Simulation summary

At the r²SCAN level, a nearest-neighbor Al(C)–B(C) pair in cubic C in Fd-3m, No. 227 (lowest-energy configuration for each charge state) (remark: one charge would lose its carrier to a band) shows a (+1/0) CTL above the VBM of -0.26 eV, a shift per unit pressure of the (+1/0) defect level measured from the valence band edge, ET − EV of 1 meV/GPa and a pressure coefficient of EC − ε(+1/0) of 4 meV/GPa.

At the r²SCAN+rVV10 with HSE06 band edges level, Au(Mo) in 2H-MoS2 in P6_3/mmc, No. 194 (remark: spin-orbit coupling matters here, and is left out; less sure for a partly filled d or f shell) shows a (+1/0) CTL above the VBM of 0.12 eV, a donor ionization energy (+1/0) of 1.35 eV, an acceptor ionization energy (0/−1) of 0.78 eV and a (0/−1) CTL below the CBM of 0.70 eV.

According to r²SCAN with HSE06 band edges, W(Si) in zinc blende SiC (remark: spin-orbit coupling matters here, and is left out; less sure for a partly filled d or f shell) has a (+2/+1) CTL above the VBM of 1.28 eV, a (+2/+1) CTL below the CBM of 0.95 eV, a (+1/0) CTL above the VBM of 1.88 eV and a donor ionization energy (+1/0) of 0.35 eV. In experiments on SiC (4H, P63mc), the defect level below the conduction band is 1.45 eV (for W, deep donor (+/0), approximate optical photoionization threshold, photo-induced absorption threshold).

According to HSE06 + a hydrogenic model with r²SCAN's band mass, Cu(Ge) in zinc blende Ge0.5Si0.5 in F-43m, No. 216 (remark: less sure for a partly filled d or f shell; this method missed its lab check) has an acceptor ionization energy (0/−1) of 0.03 eV and a (0/−1) CTL below the CBM of 1.06 eV.

At the HSE06 on r²SCAN geometries level, an Be-atom interstitial in amorphous SiCN:H film material with hydrogen concentration of 39 at.% (energetically preferred site of each cell, arithmetic mean over cells) (remark: not checked against measurements; the glass is a bond-switching model) shows a (+2/0) CTL above the VBM of 1.53 eV.

According to HSE, H(As) in zinc blende AlAs in F-43m, No. 216 has a (+2/0) CTL above the VBM of 0.90 eV and a (+2/0) CTL below the CBM of 1.19 eV.

According to r²SCAN+rVV10 with HSE06 band edges, interstitial H in 2H-MoSe2 in P63/mmc (remark: not checked against measurements) has a (+1/0) CTL above the VBM of 1.06 eV and a donor ionization energy (+1/0) of 0.33 eV.

At the G0W0 from r²SCAN + r²SCAN relaxation energies level, Sb(Si) in β-Si3N4 in P6_3/m, No. 176 (remark: a charge may not be stable; the host's gap may be too narrow; not converged with the cell's size; not checked against measurements) shows a (−1/−2) CTL above the VBM of 5.47 eV.